At the r²SCAN+U level, Cu3GeTa3O11 (R-3c) shows an elastic shear modulus of 66.2 GPa and a Young's modulus (Y) of 181 GPa.

According to r²SCAN+rVV10, SnTi5Ag12S18 (P1) has an elastic shear modulus of 20 GPa and a Young's modulus (Y) of 54 GPa.

According to DFT (r2SCAN), NiCuBi6 (Pmn21) has an elastic shear modulus of 13 GPa and a Young's modulus (Y) of 33 GPa.

At the DFT (r2SCAN) level, AlCu4Pt4 (I4/mmm) shows an elastic shear modulus of 48 GPa and a Young's modulus (Y) of 134 GPa.

At the DFT (r2SCAN) level, Ga4Co5Ge (C2/m) shows an elastic shear modulus of 86 GPa and a Young's modulus (Y) of 224 GPa.

At the r²SCAN+rVV10 level, 1T-TiSe2 shows an elastic shear modulus of 25 GPa and a Young's modulus (Y) of 62 GPa.

At the DFT (r2SCAN) level, Mg4PI5 (P21/m) shows an elastic shear modulus of 13 GPa and a Young's modulus (Y) of 34 GPa.

According to DFT (r2SCAN), SnSr2O4 (Pbam) has an elastic shear modulus of 57 GPa and a Young's modulus (Y) of 148 GPa.

At the DFT (r2SCAN) level, Al9Mg7Sr2BaCsN16 (P1) shows an elastic shear modulus of 89 GPa and a Young's modulus (Y) of 218 GPa.

According to DFT (r2SCAN), Sc4ZnCuSr4Ba2LiO10Te4 (C222) has an elastic shear modulus of 51 GPa and a Young's modulus (Y) of 126 GPa.

According to DFT (r2SCAN), Ba2GaTaO6 (P63mc) has an elastic shear modulus of 81 GPa and a Young's modulus (Y) of 208 GPa.

According to r²SCAN+U, MnNi3O4 (I4/mmm) has an elastic shear modulus of 95 GPa and a Young's modulus (Y) of 245 GPa.

According to r²SCAN+rVV10, Pr3CBr5 (C2/m) has an elastic shear modulus of 15 GPa and a Young's modulus (Y) of 39 GPa.

According to DFT (r2SCAN), Pd2B (Pnnm) has an elastic shear modulus of 49 GPa and a Young's modulus (Y) of 136 GPa.

According to r²SCAN+rVV10, beta-GaNaO2 has an elastic shear modulus of 33 GPa and a Young's modulus (Y) of 87 GPa.

According to DFT (r2SCAN), Ti2Si3As (I-4m2) has an elastic shear modulus of 97 GPa and a Young's modulus (Y) of 234 GPa.

At the r²SCAN+rVV10 level, β-SeO2 shows an elastic shear modulus of 18 GPa and a Young's modulus (Y) of 45 GPa.

At the DFT (r2SCAN) level, Al8Mn5 (C2/m) shows an elastic shear modulus of 80 GPa and a Young's modulus (Y) of 189 GPa.

At the DFT (r2SCAN) level, La2O4 (P3_121) shows an elastic shear modulus of 51 GPa and a Young's modulus (Y) of 136 GPa.

According to DFT (r2SCAN), ZrSrO3 (Pnma) has an elastic shear modulus of 90 GPa and a Young's modulus (Y) of 227 GPa. In experiments on it, the Young's modulus is 169.5 GPa (perovskite, ceramic, pressureless sintered, nanoindentation).

According to DFT (r2SCAN), Fe12GeSi8Te3 (P4mm) has an elastic shear modulus of 33 GPa and a Young's modulus (Y) of 81 GPa.

According to DFT (r2SCAN), Sc4Zr3WN8 (R-3m) has an elastic shear modulus of 172 GPa and a Young's modulus (Y) of 420 GPa.

According to r²SCAN+U, V5Ba5O14 (P-3m1) has an elastic shear modulus of 41 GPa and a Young's modulus (Y) of 108 GPa.

According to r²SCAN+rVV10, Al5LiSb5I (Pmn2_1) has an elastic shear modulus of 22 GPa and a Young's modulus (Y) of 56 GPa.